Ba4Ga2O7 (barium gallium oxide) (space group P2_1/c, No. 14) by r2SCAN+rVV10 → net magnetic moment μ 0.0 Bohr magnetons per atom
KSmO2 (potassium samarium oxide) (space group R-3m, No. 166) by r²SCAN (remark: 4f moments left out) → net magnetic moment μ 0.0 Bohr magnetons per atom
Ca2YBiO6 (calcium yttrium bismuth oxide) (space group R3, No. 146) by r²SCAN → net magnetic moment μ 0.0 Bohr magnetons per atom
InAl2P3 (indium aluminum phosphide) (space group Cc, No. 9) by r²SCAN → net magnetic moment μ 0.0 Bohr magnetons per atom
Pb3Fe2F12 (lead iron fluoride) (space group P-1, No. 2) by r2SCAN+U → net magnetic moment μ 0.0 Bohr magnetons per atom
InSn2Sb (indium tin antimonide) (space group I-42d, No. 122) by r2SCAN+rVV10 → net magnetic moment μ 0.0 Bohr magnetons per atom
Ba4Cd (space group I4/mmm) by r²SCAN (remark: the magnetic order is undecided) → net magnetic moment μ 0.0 Bohr magnetons per atom
AgCuSe2 (silver copper selenide) (space group C2/m, No. 12) by r2SCAN+rVV10 → net magnetic moment μ 0.0 Bohr magnetons per atom
Pd2Si (palladium silicide) (space group P-62m, No. 189) by r²SCAN → net magnetic moment μ 0.0 Bohr magnetons per atom
K6MnTe4 (space group P63mc) by r²SCAN → net magnetic moment μ 0.0 Bohr magnetons per atom
Fe13Ge2 (iron germanide) (space group P-1, No. 2) by r²SCAN → net magnetic moment μ 2.2 Bohr magnetons per atom
Co5Mn2SiB2 (space group P4/mbm, No. 127) by r²SCAN → net magnetic moment μ 1.0 Bohr magnetons per atom
Ba2Pb intermetallic (space group Pnma, No. 62) by r²SCAN → net magnetic moment μ 0.0 Bohr magnetons per atom
CON6 (space group Pnma, No. 62) by r2SCAN+rVV10 → net magnetic moment μ 0.0 Bohr magnetons per atom
Th2C (thorium carbide) (space group Fd-3m, No. 227) by r²SCAN (remark: the magnetic order is undecided) → net magnetic moment μ 0.2 Bohr magnetons per atom
Hf3SiO8 (space group P-43m, No. 215) by r²SCAN → net magnetic moment μ 0.0 Bohr magnetons per atom
Mn2Pd9Bi (space group P4/mmm) by r²SCAN (remark: the magnetic order is undecided) → net magnetic moment μ 0.8 Bohr magnetons per atom
LiMgSbO4 (space group P4122) by r2SCAN+rVV10 → net magnetic moment μ 0.0 Bohr magnetons per atom
Hf3TiN4 (hafnium titanium nitride) (space group R-3m, No. 166) by PBEsol → net magnetic moment μ 0.0 Bohr magnetons per atom
Ca2Al2O5 (calcium aluminum oxide) (space group Ima2, No. 46) by r²SCAN → net magnetic moment μ 0.0 Bohr magnetons per atom
Ca4MnO5 (calcium manganese oxide) (space group I4/m, No. 87) by HSE06 → net magnetic moment μ 0.0 Bohr magnetons per atom
ZrNbSn (space group I4/mmm) by r²SCAN → net magnetic moment μ 0.0 Bohr magnetons per atom
Dion–Jacobson phase Nb3Sr2CsO10 by HSE06 → net magnetic moment μ 0.0 Bohr magnetons per atom
L11 PtCu (space group R-3m) by r²SCAN → net magnetic moment μ 0.0 Bohr magnetons per atom